Cl-covered Si(001)-2×1, neutral N atom on Si's site, 2.36 nm² cell / r2SCAN+rVV10 (remark: this method missed its lab check) / segregation energy from the ninth atomic layer to the top atomic layer, with that site's Cl gone to the gas as ½ Cl2 (negative if favourable) 0.24 eV